Computed values

1. Mg3CdPt6Si2 in R3m, rhombohedral: r2SCAN mixing energy relative to Mg2Pt3Si and Cd2Pt3Si in the R-3m structure -3.615 meV atom⁻¹
2. MgCdPt3Si in R3m: N12 (remark: doubtful: it includes the strain energy of another functional's geometry) mixing energy relative to Mg2Pt3Si and Cd2Pt3Si in the R-3m structure -9.564 meV atom⁻¹